crystal & space group & system & method & remark & result \\
\hline
WMn2Ga & P4/mmm & (110) surface, 8.4 Å film & HSE06 & - & near-Fermi-level density of states (DOS, window half-width ≈ 0.2 eV) 0.395 states/eV per atom; spin polarization near the Fermi level 3.02 %; maximum site-projected spin moment 3.570 Bohr magnetons \\
In₂BiTe (001) surface & Cmcm & 9.2 Å thick layer & r2SCAN+D4 & - & near-Fermi-level density of states (DOS, window half-width ≈ 0.2 eV) 0.288 states/eV per atom \\
BaPt₂As₂ & I4/mmm & - & HSE06 & - & near-Fermi-level density of states (DOS, window half-width ≈ 0.2 eV) 0.351 states/eV per atom \\
SrNiAl₂ (112̄0) surface & R3̄m & 6.3 Å thick layer & PBEsol & doubtful & near-Fermi-level density of states (DOS, window half-width ≈ 0.2 eV) 0.877 states/eV per atom \\